| Formula | Symmetry | System | Method | N K-edge E0 (first inflection, FCH) [eV] | Full-core-hole first-peak position in N 1s XAS [eV] | Full-core-hole (FCH) N 1s photoabsorption cross section at the lowest-energy peak [Mb] | Energy of the strongest N K-edge peak (full core hole) [eV] |
|---|---|---|---|---|---|---|---|
| sodium tungsten nitride Na3WN3 | Cc, monoclinic | element: N, hole: whole | r2SCAN, with a whole hole | 397.1 | 400.0 | 1.714 | 400.0 |
| Hf2ON | R-3m | element: N, hole: whole | r2SCAN, with a whole hole | 398.7 | 400.33 | 1.988 | 400.3 |